| crystal | space group | method | remark | energy of mixing from ScNi5 and ScPt5 in the P6/mmm structure [meV/atom] |
|---|---|---|---|---|
| ScNi2Pt3 | Cmmm, no. 65 | PBEsol | doubtful: the cell and its end members may not have kept one structure | -108.1 |